{"formula": "free-standing (010) slab of nonpolar orthorhombic (Pbcn) HfO2 with 2 cation layers", "case": "indexed on a 4.9 × 5.7 × 5.2 Å cell, bare", "xc": "r²SCAN+rVV10", "remark": "this method missed its lab check", "relative change in interlayer spacing from the bulk value for cation layers 1 and 2 (layer 1 at the surface, mean of the two faces) [%]": -5.2}